Computed values

Within r2SCAN+rVV10, monoclinic AuBr₄Li (P2₁/c, no. 14) is found to have an unsigned quadrupole coupling constant (QCC) of Au of 40.5 MHz and a highest nuclear quadrupole resonance frequency of gold of 21.5 MHz.

Within DFT (r2SCAN), cubic Al₄Au₄Sr₃ (I4̄3m, no. 217) is found to have an unsigned quadrupole coupling constant (QCC) of Au of 282 MHz and a highest nuclear quadrupole resonance frequency of gold of 141 MHz.

Within DFT (r2SCAN), tetragonal AuGa₄La₂Ni₃ (P4̄m2, no. 115) is found to have an unsigned quadrupole coupling constant (QCC) of Au of 66.5 MHz and a highest nuclear quadrupole resonance frequency of gold of 33.3 MHz.

Within DFT (r2SCAN), orthorhombic Au₂Ca₃Mg (Immm, no. 71) is found to have an unsigned quadrupole coupling constant (QCC) of Au of 122 MHz and a highest nuclear quadrupole resonance frequency of gold of 69.5 MHz.

tetragonal HgIn₃K (I4mm, no. 107) was studied in DFT (r2SCAN), where its unsigned quadrupole coupling constant (QCC) of Hg equals 156 MHz and its highest nuclear quadrupole resonance frequency of mercury equals 77.8 MHz.

Within DFT (r2SCAN), Mn2Au3Al3 (P63/mcm) is found to have an unsigned quadrupole coupling constant (QCC) of Au of 285 MHz and a highest nuclear quadrupole resonance frequency of gold of 150 MHz.

rhombohedral AuCoNi₂Sc₄ (R3̄m, no. 166) was studied in DFT (r2SCAN), where its unsigned quadrupole coupling constant (QCC) of Ni equals 0.436 MHz, its highest nuclear quadrupole resonance frequency of nickel equals 0.218 MHz, its principal EFG component Vzz at the Au site equals -5.33 ×10²¹ V/m², its asymmetry parameter of the electric field gradient at Au equals 0.00, its unsigned quadrupole coupling constant (QCC) of Au equals 70.4 MHz and its highest nuclear quadrupole resonance frequency of gold equals 35.2 MHz.

tetragonal Nb₂OsPtSn₂ (I4̄2d, no. 122) was studied in DFT (r2SCAN), where its unsigned quadrupole coupling constant (QCC) of Os equals 50.3 MHz and its highest nuclear quadrupole resonance frequency of osmium equals 25.2 MHz.

Within DFT (r2SCAN), monoclinic LiO₆OsPr₂ (P2₁/c, no. 14) is found to have an unsigned quadrupole coupling constant (QCC) of Os of 53.8 MHz and a highest nuclear quadrupole resonance frequency of osmium of 30.1 MHz.

Within DFT (r2SCAN), tetragonal AuCu₃La₂Sn₄ (P4̄m2, no. 115) is found to have an unsigned quadrupole coupling constant (QCC) of Au of 97.7 MHz and a highest nuclear quadrupole resonance frequency of gold of 48.8 MHz.

Within DFT (r2SCAN), CaIrZn (Imma) is found to have an unsigned quadrupole coupling constant (QCC) of Ir of 628 MHz and a highest nuclear quadrupole resonance frequency of iridium of 314 MHz.

Within DFT (r2SCAN), CaAuZn2Sn (I4mm) is found to have an unsigned quadrupole coupling constant (QCC) of Au of 108 MHz and a highest nuclear quadrupole resonance frequency of gold of 53.9 MHz.

Within DFT (r2SCAN), trigonal Ir₂O₆Sr (P3̄1m, no. 162) is found to have an unsigned quadrupole coupling constant (QCC) of Ir of 117 MHz and a highest nuclear quadrupole resonance frequency of iridium of 63.0 MHz.

Within DFT (r2SCAN), tetragonal GaIrZr₄ (I422, no. 97) is found to have an unsigned quadrupole coupling constant (QCC) of Ir of 81.3 MHz and a highest nuclear quadrupole resonance frequency of iridium of 40.7 MHz.

orthorhombic AuGaInZr (Pmmm, no. 47) was studied in DFT (r2SCAN), where its unsigned quadrupole coupling constant (QCC) of Au equals 225 MHz and its highest nuclear quadrupole resonance frequency of gold equals 112 MHz.

monoclinic Au₂CaGa₅ (C2/m, no. 12) was studied in DFT (r2SCAN), where its unsigned quadrupole coupling constant (QCC) of Au equals 154 MHz and its highest nuclear quadrupole resonance frequency of gold equals 78.9 MHz.

CaAuIn (Pnma) was studied in DFT (r2SCAN), where its unsigned quadrupole coupling constant (QCC) of Au equals 294 MHz and its highest nuclear quadrupole resonance frequency of gold equals 147 MHz.

trigonal Cl₆HgNaPa (P3̄1c, no. 163) was studied in r2SCAN+rVV10, where its unsigned quadrupole coupling constant (QCC) of Hg equals 16.6 MHz and its highest nuclear quadrupole resonance frequency of mercury equals 8.31 MHz.

MgHfPt (Pnma) was studied in DFT (r2SCAN), where its unsigned quadrupole coupling constant (QCC) of Hf equals 537 MHz, its highest nuclear quadrupole resonance frequency of hafnium equals 115 MHz, its principal EFG component Vzz at the Pt site equals 15.2 ×10²¹ V/m² and its asymmetry parameter of the electric field gradient at Pt equals 0.63.

Within DFT (r2SCAN), BaIrIn4 (Pmma) is found to have an unsigned quadrupole coupling constant (QCC) of Ir of 40.0 MHz and a highest nuclear quadrupole resonance frequency of iridium of 22.3 MHz.

tetragonal In₅IrZr (P4/mmm, no. 123) was studied in DFT (r2SCAN), where its unsigned quadrupole coupling constant (QCC) of Ir equals 125 MHz and its highest nuclear quadrupole resonance frequency of iridium equals 62.3 MHz.

monoclinic Au₄Sr (C2/m, no. 12) was studied in DFT (r2SCAN), where its unsigned quadrupole coupling constant (QCC) of Au equals 210 MHz and its highest nuclear quadrupole resonance frequency of gold equals 110 MHz.

tetragonal AlIrSi₂Sr (I4̄m2, no. 119) was studied in DFT (r2SCAN), where its unsigned quadrupole coupling constant (QCC) of Ir equals 98.2 MHz and its highest nuclear quadrupole resonance frequency of iridium equals 49.1 MHz.

Within DFT (r2SCAN), orthorhombic IrMoNb₆ (Amm2, no. 38) is found to have an unsigned quadrupole coupling constant (QCC) of Ir of 75.1 MHz and a highest nuclear quadrupole resonance frequency of iridium of 40.1 MHz.